[GGA-PBEsol] C₂WZr [P6̄m2, hexagonal]: formation energy from the elements = -0.2 eV atom⁻¹
[r²SCAN] 2H-SiC [P63mc], (10-10) surface, 21.4 Å film, hydrogen-capped: electron affinity = 2.3 eV